DFT results

Sr2MnFeO6 (Fm-3m, cubic) by r2SCAN+U => CIE 1976 lightness 50, CIE 1976 a* coordinate -5, yellowness (b*) -11, chroma in the CIE L*a*b* colour space 12
CaLaY2As4 (P2/m, monoclinic) by r2SCAN+rVV10 => CIE 1976 lightness 59, CIE 1976 a* coordinate 2, yellowness (b*) -1, chroma in the CIE L*a*b* colour space 2
LaMg10Zn2 (Fmmm) by DFT-r2SCAN => CIE 1976 lightness 90, CIE 1976 a* coordinate 1, yellowness (b*) 1, chroma in the CIE L*a*b* colour space 2
HfZnGe (P4/nmm, tetragonal) by DFT-r2SCAN => CIE 1976 lightness 76, CIE 1976 a* coordinate 0.00, yellowness (b*) -5, chroma in the CIE L*a*b* colour space 5